First-principles data

Calculations on the complex formed by a magnesium substitutional on hafnium and a carbon substitutional on oxygen in ordered Hf0.5Zr0.5O2 (space group #7) (polar orthorhombic phase, Hf and Zr in alternate (001) planes, charge +1, spin 1/2, on the O site with 2 Hf and 1 Zr at a mean 2.11 Å, about C1 symmetry, nucleus: Mg with 6 O at 1.95 to 2.31 Å and 1 C at 2.23 Å, part of the defect, 2.23 Å from the atom with the most spin) with DD-PBE0 on HSE06 geometries (remark: this charge is never the stable one; the isotropic part lacks core polarization) yield an isotropic part of the ²⁵Mg hyperfine tensor of 1.06 MHz and an anisotropic ²⁵Mg hyperfine coupling constant b (A∥ = a + 2b) of -0.61 MHz.
With PBEsol on rescaled r2SCAN geometries, we obtain for one additional Cl atom incorporated in an amorphous Ru70Ta30 matrix (in one cell, at the highest saddle of the easiest endless path, with nearby atoms Ru 2.27, Ru 2.28, Ru 2.31, Ta 2.46, Ru 2.60, Ru 2.69, Ta 2.93 Å away, without zero-point energy) (remark: not checked against measurements; an unconverged hop may be higher; for H in metallic glasses such barriers are mostly above the measured ones; a learned potential made the glass) an activation energy for permeation per atom relative to Cl2 gas of 2.46 eV and an Ea,diff of 1.98 eV.
With optB88-vdW//rev-vdW-DF2, we obtain for *CH2C(O)CCHC + *O → *CHC(O)CCHC + *OH on Ir(100) (remark: the same calculation in rev-vdW-DF2 missed its lab check; a lower path, on which other bonds change too, may exist) a ΔE‡ from the separately adsorbed reactants of 1.11 eV.
Calculations on the ionizing collision of an electron with a free TaCl5(OH2) molecule producing TaCl4(OH2) + Cl⁺ + 2e with CCSD(T)//ωB97X-D3(BJ) (remark: not checked against measurements) yield a 0 K thermochemical threshold energy of 16.57 eV.
With RPBE on rescaled r2SCAN geometries, we obtain for a freestanding 4.71-nm-thick (010)-oriented thin film of zirconium disilicide (space group #63) (31-atomic-layer slab, Si-terminated on both sides, unrelaxed spacing of 2.14 Å to the subsurface Zr layer) (remark: not checked against measurements) an energy ΔE above the bulk crystal at T = 0 K with diamond-phase Si as the reservoir for atoms in excess of stoichiometry of 0.078 eV atom⁻¹ and an excess energy normalized by nominal surface area (T = 0 K, extra atoms referred to diamond-phase Si) of 1.74 J/m^2.
With r2SCAN on HSE06 geometries, we obtain for the complex formed by a tin substitutional on silicon and a magnesium substitutional on silicon in α-quartz silica (space group #154) (charge -1, spin 1/2, about C1 symmetry, nucleus: O with 2 Si at 1.61 to 1.63 Å, 4.64 Å from the atom with the most spin) (remark: HSE06, which gave the structure, may spread the hole too far) an electric quadrupole interaction constant eQV_zz/h of O-17 of -4.96 MHz and a Voronoi spin population of the atom of 0.026 electrons.
With PBEsol, we obtain for cobalt aluminide (space group #221) (under uniaxial tension along [100], all other stress components relaxed) (remark: past the first instability in r2SCAN) a true stress at 27.5% tensile strain of 23.1 GPa, a true stress at 30% tensile strain of 25.3 GPa, a true stress at 32.5% tensile strain of 27.9 GPa, a true stress at 35% tensile strain of 30.6 GPa, a true stress at 37.5% tensile strain of 33.3 GPa and a true stress at 40% tensile strain of 35.8 GPa.
Calculations on the Rh monomer at an A step (square microfacet) on Ag(111) with transition-state theory on RPBE with r2SCAN+rVV10's prefactor (remark: the same calculation in r2SCAN+rVV10 missed its lab check on barriers; the adatom is metastable, as it's lower once it enters or rearranges the surface) yield a rate constant k(25 °C) per path for descent of the step by hopping of 3.0 s⁻¹, a rate constant k(100 °C) per path for descent of the step by hopping of 710 s⁻¹, a rate constant k(250 °C) per path for descent of the step by hopping of 360000 s⁻¹ and a rate constant k(400 °C) per path for descent of the step by hopping of 1.1e+07 s⁻¹.